DFT results

Task: estimate the rVV10 result for HfNbPtS6 (P3m1).
Answer: ΔEf -1.1 eV/atom